Computed values

Calculations on HfAu5 in C2/m with MACE-MPA-0 (machine-learned potential) yield a formation energy of -0.3 eV per atom.

Calculations on Sn at the vanadium position (Sn(V)) in VW2 in I4/mmm (1-in-9 replacement) with BEEF-vdW yield a substitution energy of 2.4 eV.

Calculations on a (11-20)-oriented surface of TaTi2C3 in P-3m1 (9.2 Å thick film) with r2SCAN yield a density of states within about 0.2 eV of the Fermi level of 0.366 states/eV per atom.

With LDA, we obtain for Ca3CuIn3Si2 in P31m a density of states within about 0.4 eV of the Fermi level of 0.286 states/eV per atom.

With HSE06, we obtain for the (110) surface of MnFe4PtNi4 in P4mm (5.4 Å film) a magnetic moment of 2.1 μB per atom.

Calculations on Ga at the Si position (Ga(Si)) (next to 6 Fe, 1 Mn and 6 Si) in MnFe3Si4 in R3 (1-in-16 replacement) with r2SCAN yield a density of states within about 0.4 eV of the Fermi level of 0.492 states/eV per atom, a spin polarisation near the Fermi level of -53.35 %, a net spin moment of the cell of 22.08 μB and a largest spin moment on one atom of 2.485 μB.

With r2SCAN, we obtain for neutral In on the Ga site (In(Ga)) (site 1 of 2) in ordered In0.5Ga0.5Sb in R3m (32-atom simulation cell, with respect to the elemental phases) a formation energy of -0.1 eV.

Calculations on a neutral Se vacancy defect (Vac(Se)) (site 1 of 3) in SrAg2SiSSe3 in P1 (32-atom supercell) with WC yield a theoretical widest gap near the Fermi level of 0.957 eV and a theoretical gap between filled and empty levels of 0.957 eV.

Calculations on a (110)-oriented surface of MnCo3Ga4 in P4/mmm (3.9 Å thick film) with PBEsol yield a surface energy of 1.8 J/m².

Calculations on La6IrO12 in R-3 with DSH (remark: doubtful) yield a theoretical widest gap near the Fermi level of 3.077 eV.

Calculations on a neutral O vacancy (4-fold site) in LiRuBi2O6 in P21/c (40-atom cell) with HSE06 (remark: not the ground state) yield a theoretical widest gap near the Fermi level of 0.728 eV, a theoretical gap between filled and empty levels of 0.728 eV, a net spin moment of the cell of 10 μB and a largest spin moment on one atom of 2.029 μB.

Calculations on a (10-10)-oriented surface of LiIrF6 in R-3 (4.5 Å thick film) with LDA yield a magnetic moment of 0.2 μB per atom.

With PBEsol, we obtain for ordered Cs1.5Rb0.5KBi in P3m1 a lattice constant a of 6.263 Å and a lattice constant c of 11.84 Å.

Calculations on Nb3VCr2Co2 in I4mm with BEEF-vdW yield a theoretical band gap of 0.0 eV.

Calculations on a (110)-oriented surface of VPt in P4/mmm (17.0 Å thick film) with PBEsol yield a work function of 4.8 eV.

With HSE12+SOC, we obtain for the (110) surface of ZrW2MoN2 in P4mm (6.4 Å film) a work function of 3.8 eV.